Computed values

Na2MnSnSe4 (I-4), under uniaxial strain of -1.2% in the [001] direction | PET-OMat-S (machine-learned potential) (remark: doubtful: it relaxed to a cell whose proportions differ from the given one's by over 8%) | strain energy 0.067 meV per atom | uniaxial stress (+ tensile, − compressive) -0.056 GPa
Na2HgSiSSe3 (Cm) | MACE-MPA-0 (machine-learned potential) | lowest zone-centre optic mode frequency (negative when imaginary) 37.71 cm^-1